compound & symmetry & case & functional & remark & result \\
\hline
LaZr2Ir2(100) surface & I4/mmm & 6.8 Å film & r2SCAN+SOC & - & density of states within about 0.2 eV of the Fermi level 1.009 states/eV per atom \\
ZrAuGa & F-43m & - & MACE-MPA-0 (machine-learned potential) & - & longitudinal speed of sound in a polycrystal 4.063 km/s; transverse speed of sound in a polycrystal 1.904 km/s; elastic Debye temperature 231.4 K \\
rhombohedral perovskite BiAlO3 & - & chromium on the bismuth site, 1 in 8 & DFT-r2SCAN & - & net spin moment of the cell 3 μB; largest spin moment on one atom 2.938 μB \\
ScRuNiSi2 & I-4m2 & neutral nickel vacancy, 25-atom cell, from the pure elements & DFT-PBEsol & - & formation energy 2.5 eV \\
HoPO4 & I41/amd & - & HISS & - & theoretical band gap 7.7 eV \\
PtCu6 & I4/mmm & neutral copper vacancy (site 3 of 3), 35-atom cell, Pt-rich & DFT-PBEsol & - & formation energy 1.2 eV \\
Ti2Nb2C3 & C2/m & - & DFT-r2SCAN & - & formation energy -0.9 eV/atom \\
BeHg6Te7 & R3 & neutral Be interstitial, 28-atom cell, from the pure elements & DFT-r2SCAN & doubtful: it includes the strain energy of another functional's geometry & formation energy 1.3 eV \\
MgHgZn2S4 & I-42m & antimony on the sulfur site, 1 in 16 & DFT-r2SCAN & doubtful & net spin moment of the cell 0.333 μB; largest spin moment on one atom 0.091 μB \\
V6IrGa & Pm-3 & neutral gallium vacancy, 32-atom cell, from the pure elements & PET-OMAD-S (machine-learned potential) & - & formation energy 3.5 eV \\
MgSc3Au2 & P4/mmm & neutral gold antisite on the scandium site (14-fold site), 54-atom cell & DFT-PBEsol & - & mean outward shift of the defect site's first shell of neighbours 0.025 Å; largest shift of a host atom 0.364 Å \\
Bi4Sb2S2Te7 & P1 & Cd substituting for Bi (site 3 of 4), 1 in 8 & rVV10 & - & lattice constant a 4.324 Å; lattice constant b 11.34 Å; lattice constant c 11.58 Å; mean distance from the doped site to its 6 nearest neighbours 2.998 Å; change in volume per atom -0.723 % \\
MgYRh & P-62m & (10-10) surface, 12.5 Å film & DFT-HSE06 & - & theoretical band gap 0.0 eV \\
Pt2CuGa & I4/mmm & neutral copper antisite on the platinum site, 32-atom cell & DFT-r2SCAN & - & mean outward shift of the defect site's first shell of neighbours -0.029 Å; largest shift of a host atom 0.070 Å \\
Mg4RhGa & I4/mcm & - & OFR2 & - & density of states within about 0.4 eV of the Fermi level 0.381 states/eV per atom \\
ScZrIn(10-10) surface & P6_3/mmc & 4.3 Å film & rev-vdW-DF2 & doubtful: it includes the strain energy of another functional's geometry & surface energy 1.5 J/m2 \\